Computed values

We ran DFT-PBEsol on B18GaSc8 (R-3m, rhombohedral) (long dopant–dopant distance) and found that its electronic density of states near the Fermi level (within about 0.4 eV) is 0.271 states/eV per atom and its pair binding energy (negative = bound) is 0.184 eV.